First-principles data

1. wurtzite gallium mononitride (P6₃mc), (B_Ga–Nᵢ) defect complex, charge 0, Cs symmetry, local vibrational mode: the 3rd highest of 10: r²SCAN ν_harm(¹⁵N) − ν_harm(¹⁴N) for isotopic substitution of the defect N -4.1 1/cm, change in harmonic wavenumber when the defect's boron-11 atom is replaced by boron-10 11.1 1/cm, change in harmonic vibrational frequency upon ¹⁵N labeling of one ¹⁴N located 1.66 Å from the B of the defect -5.7 1/cm